Task: estimate the r2SCAN on r2SCAN+rVV10 geometries result for a C atom (in C9H21O3Ti; bonded to 3 H and C; one of 6 alike) of the adsorbed product of the step Si-H* + Ti(OiPr)4 → Si-Ti(OiPr)3* + iPrOH on H:Si0.5Ge0.5(100)-(2×1) with both atoms of every dimer singly H-terminated (coverage 0.82 × 10¹⁴ cm⁻²) (remark: one random arrangement of the alloy; the product may have lower forms).
Answer: C Bader charge (ground state) 0.04 e, atoms-in-molecules (AIM) charge on C with the core vacancy present and its charge counted -1.11 e, Bader electron gain ΔN of the adsorbate in response to core ionization (overestimates the transferred charge) 0.17 and range of initial-state C 1s core-level shifts among like atoms (max − min) 0.15 eV